Crystal, Symmetry, Method, Result
Rh₄FeSc₃, P4/mmm, r2SCAN meta-GGA, bulk modulus 159 GPa
Ca4PuH10, R-3m, r2SCAN meta-GGA, permittivity at 633 nm (ε1) 2.7; permittivity at 633 nm (ε2) 2.2
ScRh3Ga2, P-3m1, r2SCAN meta-GGA, states at the Fermi level per eV per atom of its element (Sc 3d) 0.22; states at the Fermi level per eV per atom of its element (Rh 4d) 0.25; states at the Fermi level per eV per atom of its element (Ga 4s) 0.019; states at the Fermi level per eV per atom of its element (Ga 4p) 0.16
IrSc₂Ge₃, Cm, r2SCAN meta-GGA, colour CIELAB (L*) 79; colour CIELAB (a*) 1; colour CIELAB (b*) 1; colour CIELAB (C*) 1
Mn3O2F4, P42/mnm, r²SCAN+U, elastic constant (C11) 110 GPa; elastic constant (C12) 89.1 GPa; elastic constant (C13) 79.6 GPa; elastic constant (C33) 286 GPa; elastic constant (C44) 41.3 GPa; elastic constant (C66) 87.3 GPa
Pt₂PdCa, R3̄m, r2SCAN meta-GGA, colour CIELAB (L*) 84; colour CIELAB (a*) -2; colour CIELAB (b*) 8; colour CIELAB (C*) 8
TlCsSiF₆, P312, r2SCAN meta-GGA, mean electron effective mass 1.10 m_e
Cs3Ce2YSe6, C2/m, r²SCAN+rVV10, field gradient Vzz (Y) 1.39 ×10²¹ V/m²; field gradient's asymmetry (Y) 0.10
SnSr₂BaSe₄, Imma, r²SCAN+rVV10, hole mass (along b) 0.68 m_e; hole mass (along a) 1.4 m_e; hole mass (along c) 4.2 m_e
CuRh₂Ni, I4̄m2, r2SCAN meta-GGA, volume 12.4 Å³/atom
W₂CrYO₈, P2/c, r²SCAN+U, mean spins with what they induce (Cr) 3 μB; mean spins with what they induce (W) 1 μB
InAu₈Sb₄, P1̄, r2SCAN meta-GGA, states at the Fermi level 0.36 per eV per atom
Rb2In2As2O7, P-3m1, HSE06 hybrid DFT, computed band gap 4.31 eV
VTaLaGe₂, I4̄m2, r2SCAN meta-GGA, "electrons per atom (filled shells, La 5d) 2.2; band centre from the Fermi level (filled shells, La 5d) -2.58 eV; electrons per atom (filled shells, La 4f) 0.2; band centre from the Fermi level (filled shells, La 4f) -1.65 eV; electrons per atom (filled shells, Ta 5d) 4.1; band centre from the Fermi level (filled shells, Ta 5d) -1.87 eV"
YbLa₂H₈, Immm, r2SCAN meta-GGA, formation energy -0.69 eV/atom
InRh4Te8, F-43m, r²SCAN+rVV10, interband ε2 (3 eV) 10; interband ε2 (5 eV) 6.6